First-principles data

diffusion of Sn along the Cu(111)–α-Al2O3(0001) coincidence boundary, Al2O3 being Al-terminated, lattices matched 13:4 by surface cells, in-plane rotation 13.9°, Al2O3 lattice strained to fit by -4.2% and -4.2%
functional: DFT-PBEsol
remark: the same calculation in r2SCAN missed its lab check; an idealized interface; metastable, as the host can rebuild around the defect; may depend on the cell's width; the cell's two interfaces act on each other across the thin layer
energy barrier for Sn interstitial or interstitialcy migration along [-101]: 1.81 eV
energy barrier for Sn interstitial or interstitialcy migration along [1-21]: 1.81 eV